DFT results

InGaZnO$_{4}$ (amorphous, low density, 5.24 g/cm³), O atom (bonded to 1 In, 2 Ga and 1 Zn; 2.82 Å from the defect) at interstitial H (charge +1; as a hydroxyl; nearest metals Ga at 2.5 Å, Ga at 2.6 Å, Zn at 2.6 Å, In at 2.7 Å and Ga at 2.9 Å) / HSE06 on r2SCAN geometries (remark: such values missed their lab check; a learned potential made the glass) / quadrupole coupling C_Q of ¹⁷O: -2.70 MHz